First-principles data

Fe-Al compound Fe7Al2 in P-3m1, No. 164, at 9 GPa; rev-vdW-DF2; electronic density of states near the Fermi level (within about 0.2 eV) 0.894 states/eV per atom; spin polarization P close to the Fermi level -17.70 %; max. atomic spin moment ms 2.248 μ_B
Sc2PBi in P6_3/mmc, No. 194, at 2 GPa; r²SCAN+SOC; electronic density of states near the Fermi level (within about 0.2 eV) 0.474 states/eV per atom